First-principles data

r2SCAN+rVV10 run on single Y atom adsorbed on a suspended 2H-MoS2 monolayer (remark: a further charge may be stable) finished: most stable charge with Fermi level in mid gap = 1 e